We ran DFT (PBEsol) on VAu2 (Immm) and found that its current-weighted carrier mean free path ℓ (300 K) is 6.0 nm and its absolute spin polarisation of the current is 0.0 %.
When Mn3AuN (Pm-3m, No. 221) is calculated with DFT (PBEsol), the current-weighted carrier mean free path ℓ (300 K) is 6.4 nm and the conductivity spin polarization (σ_maj − σ_min)/(σ_maj + σ_min) is 6 %.
When CoPt3 (Pm-3m) is calculated with DFT (PBEsol), the current-weighted carrier mean free path ℓ (300 K) is 12 nm and the conductivity spin polarization (σ_maj − σ_min)/(σ_maj + σ_min) is 31 %.
We ran DFT (PBEsol) on Mn3Ir5 (Cmmm, No. 65) and found that its current-weighted carrier mean free path ℓ (300 K) is 8.1 nm and its conductivity spin polarization (σ_maj − σ_min)/(σ_maj + σ_min) is -14 %.
When Mn2Ga5 (P4/mbm, No. 127) is calculated with DFT (PBEsol), the current-weighted carrier mean free path ℓ (300 K) is 9.1 nm and the conductivity spin polarization (σ_maj − σ_min)/(σ_maj + σ_min) is 70 %.
When ZrMnP (Pnma, No. 62) is calculated with DFT (PBEsol), the current-weighted carrier mean free path ℓ (300 K) is 4.0 nm and the conductivity spin polarization (σ_maj − σ_min)/(σ_maj + σ_min) is -26 %.
When Fe2IrGa (F-43m, No. 216) is calculated with DFT (PBEsol), the current-weighted carrier mean free path ℓ (300 K) is 22 nm and the conductivity spin polarization (σ_maj − σ_min)/(σ_maj + σ_min) is 68 %.
When Co6Ge2Si (Amm2, No. 38) is calculated with DFT (PBEsol), the current-weighted carrier mean free path ℓ (300 K) is 1.6 nm and the absolute spin polarisation of the current is 0.0 %.
We ran DFT (PBEsol) on CaFeO3 (Pnma) and found that its current-weighted carrier mean free path ℓ (300 K) is 5.0 nm and its conductivity spin polarization (σ_maj − σ_min)/(σ_maj + σ_min) is -33 %.
When MnCoAl2 (P4/mmm, No. 123) is calculated with DFT (PBEsol), the current-weighted carrier mean free path ℓ (300 K) is 25 nm and the conductivity spin polarization (σ_maj − σ_min)/(σ_maj + σ_min) is 42 %.
We ran DFT (PBEsol) on MnTh2N3 (Immm, No. 71) and found that its current-weighted carrier mean free path ℓ (300 K) is 11 nm and its absolute spin polarisation of the current is 0.0 %.
We ran DFT (PBEsol) on Ni2Pt (Cmcm, No. 63) and found that its current-weighted carrier mean free path ℓ (300 K) is 43 nm and its conductivity spin polarization (σ_maj − σ_min)/(σ_maj + σ_min) is 68 %.
When Fe8Co (I4/mmm, No. 139) is calculated with DFT (PBEsol), the current-weighted carrier mean free path ℓ (300 K) is 12 nm and the conductivity spin polarization (σ_maj − σ_min)/(σ_maj + σ_min) is 35 %.
When C14 TiZn2 (P63/mmc) is calculated with DFT (PBEsol), the current-weighted carrier mean free path ℓ (300 K) is 5.4 nm and the conductivity spin polarization (σ_maj − σ_min)/(σ_maj + σ_min) is 0.0 %.
We ran DFT (PBEsol) on TaFeRu2 (Fm-3m, No. 225) and found that its current-weighted carrier mean free path ℓ (300 K) is 12 nm and its conductivity spin polarization (σ_maj − σ_min)/(σ_maj + σ_min) is 29 %.
When FePt4 (I4/m) is calculated with DFT (PBEsol), the current-weighted carrier mean free path ℓ (300 K) is 4.6 nm and the conductivity spin polarization (σ_maj − σ_min)/(σ_maj + σ_min) is 13 %.